compound  system  theory  remark  desorption energy of the etch product [eV]
α-AlF₃(011̄2) at the pentacoordinated surface site  reaction Al(acac)3* → Al vacancy + Al(acac)3(g) at a top Al atom (originally bonded to 5 F), 1.92 nm² cell  RPBE//r2SCAN+rVV10  not checked against measurements; a state may be metastable  -0.28
fluorinated α-Al2O3(0001), with 10.2 F per nm²  reaction AlCl2* + F* → Al vacancy + AlFCl2(g) at a top Al atom (originally bonded to 3 F and 3 O), in a rebuilt form of the surface, 1.37 nm² cell  r2SCAN+rVV10  not checked against measurements; a state may be metastable; the starting site has a lower form; the surface has many rebuilt forms, and lower ones may exist  4.75
chlorinated m-HfO₂(1̄11) with 9.2 Cl/nm²  reaction Hf(TMEDA)* + 4 Cl* → Hf vacancy + HfCl4(TMEDA)(g) (TMEDA = tetramethylethylenediamine) at a top Hf atom (originally bonded to 4 O and 3 Cl), 1.31 nm² cell  ωB97M-V//r2SCAN+rVV10  not checked against measurements; includes the strain of a crowded layer; may include a rearrangement of the surface  1.66